When HfTi3Ni2Si4 in Amm2, #38 is calculated with SCAN (remark: doubtful: it includes the strain energy of another functional's geometry), the energy of mixing from Ti2NiSi2 and Hf2NiSi2 in the P4/mbm structure is 0.931 meV/atom.
When Hf3TiNi2Si4 in Amm2, #38 is calculated with SCAN (remark: doubtful: it includes the strain energy of another functional's geometry), the energy of mixing from Ti2NiSi2 and Hf2NiSi2 in the P4/mbm structure is -0.082 meV/atom.